Calculated properties

Crystal & Space group & Case & Functional & Result \\
\hline
InGaAsSb & P3m1 & -1.2% (0001) biaxial strain & LDA & DOS within ~0.2 eV of E$_F$ 0.135 states/eV per atom \\
TaVH & Cm & - & PBEsol & DOS within ~0.2 eV of E$_F$ 0.622 states/eV per atom; ⟨v$_F$⟩ 4.464 10⁵ m/s \\